DFT results

| Formula | Space group | Case | Method | Remark | Electron work function [eV] | expt. |
|---|---|---|---|---|---|---|
| Rh2Si | Pnma, No. 62 | (111) surface plane, outer planes as cut: Si/Rh/Rh/Rh at depths of 0.0/0.6/0.8/1.0 Å, axes: 5.5 × 3.9 × 7.4 Å | RPBE//rev-vdW-DF2 | not checked against measurements | 4.61 | - |
| RhSi | Pnma, No. 62 | (102) surface plane, outer planes as cut: Si/Rh/Rh/Si at depths of 0.0/0.6/1.1/1.7 Å, axes: 5.6 × 3.1 × 6.4 Å | rev-vdW-DF2 | not checked against measurements | 4.95 | - |
| Rh | Fm-3m | (354) surface, unreconstructed, vicinal to (111) | RPBE on rescaled PBEsol geometries | not checked against measurements | 4.71 | Rh (fcc, Fm-3m): work function = 4.98 eV (298 K) |
| one layer of pseudomorphic Pd on Cu(111) | - | - | PBEsol | the added element's arrangement is assumed | 5.27 | - |